Computed values

Calculations on P-4m2 AlInAs2(100) [zincblende (110)] on P-4m2 InGaAs2(112) [zincblende (110)], fit 3 with r²SCAN+rVV10 (remark: not checked against measurements) yield a hole barrier from AlInAs2 into InGaAs2 of -0.23 eV and an electron barrier from InGaAs2 into AlInAs2 of 0.66 eV.
With DFT-r2SCAN, we obtain for Re2P/4H-SiC(000-1) an interfacial energy of 1.81 J/m².
Calculations on Lu3Si5/Si(111), with interfacial Mg with DFT-r2SCAN yield an interfacial energy of 0.47 J/m².
Calculations on R-3c AlF3(01-12) on I4/mmm Ba2HfS4(001) with r²SCAN+rVV10 with HSE06 band edges yield a hole barrier from AlF3 into Ba2HfS4 of -5.34 eV and an electron barrier from Ba2HfS4 into AlF3 of 3.78 eV.
Calculations on an a-Hf0.9Be0.1O1.9/4H-SiC stack with r²SCAN with hybrid band edges (remark: a learned potential made the glass) yield a hole barrier from 4H-SiC into Hf0.9Be0.1O1.9 of 2.161 eV.
Calculations on HfSn on ZnSe(001) with DFT-r2SCAN yield an interfacial energy of 0.01 J/m².
Calculations on MgB2/α-Ga2O3(0001) with DFT-r2SCAN yield an interfacial energy of -2.89 J/m².
With r²SCAN+rVV10 with HSE06 band edges, we obtain for Cmcm InVO4(010) on P63/mmc WSe2(0001) a hole barrier from InVO4 into WSe2 of -4.19 eV and an electron barrier from WSe2 into InVO4 of -0.96 eV.
Calculations on the Mg0.125Cd0.0625Zn0.8125O/MgxZn1−xO (x = 0.0625) heterojunction, (0001) orientation, at the in-plane lattice constant of Mg0.0625Zn0.9375O with HSE06 with spin–orbit coupling yield an electron barrier from Mg0.125Cd0.0625Zn0.8125O into Mg0.0625Zn0.9375O of 0.085 eV, a computed Eg(Mg0.125Cd0.0625Zn0.8125O) of 2.533 eV and a computed Eg(Mg0.0625Zn0.9375O) of 2.606 eV.
Calculations on a-HfO2 with a largely disordered W3Y overlayer with DFT-r2SCAN (remark: a learned potential made the glass; this method failed its lab check) yield an effective work function of 3.651 eV.
Calculations on TiN(100) grown on BaZnOS(010) with r²SCAN+rVV10 yield a shortest distance across the interface of 2.66 Å and an interface dipole potential step ΔV of -0.30 eV.
With DFT-r2SCAN, we obtain for TaRu/β-Ga2O3(-201) an interfacial energy of -0.51 J/m².